Compound	Space group	Method	E_f [eV per atom]
CaPbV2O8	I-4m2	DFT (r2SCAN)	-2.28
BiScSnO6	P321	r²SCAN+rVV10	-2.07
CsHf2Ti4GaSi9Te2	Pmm2	r²SCAN+rVV10	-0.66
Hf7Pt8AlGe8	F-43m	DFT (r2SCAN)	-0.99
Co5Ni4Al11	R-3m	DFT (r2SCAN)	-0.59
Sc5Pd4Pt5ZnSn4	I-4	DFT-LDA	-0.96
LiBiTiO4	P2/c	r²SCAN+rVV10	-2.44
Hf24In7Ga8B24	P321	DFT (r2SCAN)	-0.75
CoNb4S9	Cm	r²SCAN+rVV10	-0.95
Be4Sb5I	I-4	r²SCAN+rVV10	0.01
LiOCN	R3m	DFT (r2SCAN)	-1.07
CaCu5Al7	Imm2	DFT (r2SCAN)	-0.31
KAgHfTe2S	Pnma	DFT (r2SCAN)	-1.12
Hf3Os2AgBi	I4/mmm	DFT (r2SCAN)	-0.47
MgNbO3	P-1	r²SCANh	-2.88
CsLaCo2Ni2Ge4	P-4m2	DFT (r2SCAN)	-0.34